Simulation summary

* YCuGa5 (space group P4/mmm): DFT (LDA) DOS within ~0.2 eV of EF 0.397 states/eV per atom
* Al₄AsS₃ (space group No. 139), +3.6% strain along the [001] axis, no transverse cell relaxation: DFT-r2SCAN DOS within ~0.2 eV of EF 0.312 states/eV per atom, E(ε) − E(0) 8.525 meV/atom, longitudinal stress in uniaxial tension (+) or compression (−) 4.003 GPa
* NbRuSi (space group No. 129): DFT-PBEsol DOS within ~0.2 eV of EF 0.716 states/eV per atom, Voigt–Reuss–Hill shear modulus 87.80 GPa, polycrystalline Young's modulus (Hill) 232.2 GPa, elastic stiffness constant C11 278.3 GPa, elastic stiffness constant C12 176.0 GPa, elastic stiffness constant C13 167.6 GPa
* La₄P₃Se (space group No. 139): HSE12s DOS within ~0.2 eV of EF 0.217 states/eV per atom
* Cu₂NiZn₃ (space group No. 123): r2SCAN+SOC DOS within ~0.2 eV of EF 0.343 states/eV per atom
* InSn2Sb (space group R3m): optB88-vdW DOS within ~0.2 eV of EF 0.556 states/eV per atom, mean Fermi velocity ⟨vF⟩ 8.569 10⁵ m/s
* GeV₅ (space group No. 65), under an applied pressure of 15 GPa: DFT-HSE06 DOS within ~0.2 eV of EF 0.492 states/eV per atom
* AgMgPdZr (space group No. 216): DFT-HSE06 DOS within ~0.2 eV of EF 0.664 states/eV per atom, mean Fermi velocity ⟨vF⟩ 4.835 10⁵ m/s, Voigt–Reuss–Hill shear modulus 32.07 GPa, polycrystalline Young's modulus (Hill) 87.77 GPa, elastic stiffness constant C11 141.3 GPa, elastic stiffness constant C12 96.06 GPa
* Ir2InCd (space group P4/mmm): AM05 DOS within ~0.2 eV of EF 0.286 states/eV per atom, mean Fermi velocity ⟨vF⟩ 7.997 10⁵ m/s
* InMo₂Sn₃ (space group No. 42): rSCAN DOS within ~0.2 eV of EF 0.585 states/eV per atom
* FeGaMn₂ (space group No. 216), (001) biaxial strain, ε = -1%: DFT-HSE06 DOS within ~0.2 eV of EF 0.369 states/eV per atom, spin polarization near the Fermi level -40.78 %, largest atomic spin magnetic moment 4.340 μB
* ordered AlP₀.₅As₀.₅ (space group No. 166), (0001) biaxial strain, ε = +2.4%: DFT-HSE06 DOS within ~0.2 eV of EF 0.261 states/eV per atom, E(ε) − E(0) 11.16 meV/atom, average in-plane stress (tensile positive) 4.004 GPa